Calculated properties

compound  system  functional  remark  d$_{min}$(Al-O) across the interface [Å]  d$_{min}$(Al-Si) across the interface [Å]  d$_{min}$(Ni-O) across the interface [Å]  d$_{min}$(Ni-Si) across the interface [Å]
coincidence interface of NiAl(110) with O-terminated α-quartz SiO2(0001)  periodic interface cell with 15:8 surface cells, 30° between the lattices, SiO$_2$ strain 2.9% × 0.8%  r2SCAN meta-GGA  an idealized interface; a lower structure may exist; the partner has distorted  1.72  2.82  2.18  3.21